SiO2(101) (α-cristobalite, single SiOH: 4.9 nm⁻²), C atom (in C6H18N3O3Zr; bonded to 2 H, N and O) of the adsorbed product of the step O-Zr(NMe2)3* + O3 → O-Zr(NMe2)2(NMeCH2-OOOH)* (earlier: Zr(NMe2)4 binds at O-H and loses NMe2 as HNMe2), coverage 0.61 per nm² | r2SCAN ΔSCF on r2SCAN+rVV10 geometries (remark: not checked against measurements; the product may have lower forms) | shift in C 1s binding energy from C bonded to 3 H and N in gas-phase Zr(NMe2)4 (mean over 8 atoms) 1.73 eV | initial-state part of the C 1s shift (relative to C bonded to 3 H and N in gaseous Zr(NMe2)4, a mean over 8 such atoms) 2.47 eV | final-state (screening) component of the C 1s core-level shift relative to C bonded to 3 H and one N neighbour in gaseous tetrakis(dimethylamido)zirconium, averaged over 8 such atoms -0.74 eV
silicon (Si) [Fd-3m], Hf_Si at the 90° Shockley partial, Burgers vector 1/6⟨112⟩, line along ⟨110⟩, glide plane (111), core structure: glide set, with the double-period reconstruction, one defect per 15.4 Å of line | HSE06 on r2SCAN geometries (remark: the same calculation in r2SCAN missed its lab check) | dislocation binding energy for a Fermi level 0.09 eV above the valence band maximum, positive if attractive 1.19 eV | dislocation binding energy for a Fermi level 0.97 eV above the valence band maximum, positive if attractive 1.37 eV
protolytic elimination of HCl from SnHCl + H2 to form SnH2 in the gas phase | PBE0-D3(BJ)//ωB97X-D3(BJ) (remark: the same calculation in ωB97M-V missed its lab check on activation energies; the saddle lies below the separated products) | 298 K activation enthalpy for the singlet channel measured from the separated-reactant asymptote 92.7 kJ/mol
Ru/o-ZrO2/Ru stack in short circuit ((111)-oriented Pca2_1 film, (0001)-oriented metal), 6 cation planes thick, hcp Ru strained to fit the film, abrupt single-domain model, polarization counted from cubic fluorite, with 1/2 O removed and 1/2 F added for each outermost cation at its top interface | LDA on r2SCAN+rVV10 geometries (remark: not checked against measurements; such voltages were far off in lab checks, mostly with the wrong sign) | top-minus-bottom electron barrier asymmetry at D = 0, expressed as a voltage -0.13 V
baddeleyite-type hafnium oxide, Ta–Si defect pair (Ta_Hf–Si_Hf), charge 0, spin 1/2, about C1 symmetry, nucleus: Ta with 7 O at 1.97 to 2.24 Å, part of the defect, 4.0 Å from the atom with the most spin | hybrid DFT (HSE06) (remark: transition-metal guests' couplings missed their lab check; the isotropic part lacks core polarization; in a test radical the isotropic part was over 25% off the all-electron value) | ¹⁸¹Ta anisotropic hyperfine parameter b (A∥ = a + 2b) 1.18 MHz
indium arsenide (InAs) [F-43m], in shear on (110) along [1-10], other stresses relaxed | DFT (r2SCAN) | true shear stress at a shear strain of 21% 3.30 GPa | true shear stress at a shear strain of 24.5% 3.66 GPa | true shear stress at a shear strain of 28% 3.98 GPa | true shear stress at a shear strain of 31.5% 4.26 GPa | true shear stress at a shear strain of 35% 4.46 GPa | true shear stress at a shear strain of 38.5% 4.58 GPa
wet-etch reaction in which aqueous HF2⁻ breaks the Si-Si bond of silicon modeled as a Si(SiH3)F2-SiH3 cluster, 4 further explicit waters, etchant at 1 mol/L, associative path | r2SCAN-D4/SMD//B3LYP-D4 (remark: this method missed its lab check; no saddle was found, so a constrained structure stands in for it) | ΔG of TS1 for Si-F bond formation at 25 °C with respect to the separate reactants 30.4 kJ/mol
gaseous GaCl2(OPh), name: dichloro(phenoxo)gallium | binary-encounter-Bethe (BEB) theory on Hartree-Fock orbitals with an ωB97M-V threshold (remark: this method missed its lab check) | maximum total electron-impact ionization cross section 21.5 Å²
gaseous HfF(NMe2), name: (dimethylamido)fluorohafnium | G0W0@ωB97X-D3(BJ)//ωB97X-D3(BJ) (remark: not checked against measurements) | EB of occupied level 7 (numbered from the HOMO, degenerate levels grouped) 14.9 eV | EB of occupied level 8 (numbered from the HOMO, degenerate levels grouped) 15.7 eV | EB of occupied level 9 (numbered from the HOMO, degenerate levels grouped) 16.0 eV | EB of occupied level 10 (numbered from the HOMO, degenerate levels grouped) 16.4 eV | EB of occupied level 11 (numbered from the HOMO, degenerate levels grouped) 20.5 eV | EB of occupied level 12 (numbered from the HOMO, degenerate levels grouped) 23.5 eV
orthorhombic-phase Hf0.5Zr0.5O2 with TiN(111) top and bottom electrodes and 5.6 O atoms added per nm², N atom (bonded to 6 Ti at 2.13 to 2.17 Å; 3.0 Å from the defect's centre; 3.5 Å into the electrode from the electrode's outer plane that the polarization points away from) at an N vacancy (3.5 Å into the electrode from the electrode's outer plane that the polarization points towards) in a stack | LAK ΔSCF on r2SCAN geometries (remark: atoms' shifts narrowly missed their lab check; one small model of the interface; the oxide has a head-to-head domain wall) | EB(N 1s, with defect) − EB(N 1s, same atom without defect) 0.08 eV
near-interface Sn_In plus F in an a-HfO2/a-In2O3 stack, 6.6 Å into the amorphous In2O3 from interface 1 | DFT (r2SCAN) (remark: one site in one model; shallow levels aren't counted; the passivant doesn't stay bonded at the defect; includes a wider rearrangement of the stack) | thermodynamically stable charge state with EF at the valence band maximum of amorphous In2O3 2 e | stable charge state at the CBM of amorphous In2O3 0.00 e
a 3-atom Ag cluster on bare C54-TiSi2(001), lowest form found, including any reaction with the surface | r2SCAN+rVV10 (remark: this method missed its lab check; may include a change of the surface itself; it reacts with the surface, and a lower structure may well be missing; the thin slab distorts; the surface is metastable, as it has a lower form) | −E_form per atom of the adsorbed cluster, relative to isolated adatoms (positive = stable) -0.26 eV | energy per atom relative to the bulk metal 0.32 eV | Eb/n relative to isolated gas-phase atoms (positive = bound) 2.85 eV